{"formula": "Ca2LaRuO6", "sg": "R-3", "xc": "HSE06@PBE", "maximum site-projected spin moment [μ_B]": 2.009}
{"formula": "GeMnO3", "sg": "R-3", "case": "on the lattice of GeTiO3", "expt.": "unstrained GeMnO3 (orthopyroxene (enstatite type), Pbca): ordered moment = 4.37 μB (for Mn, 1.1 K, first Mn sublattice, neutron diffraction)", "xc": "LDA+U", "maximum site-projected spin moment [μ_B]": 3.103}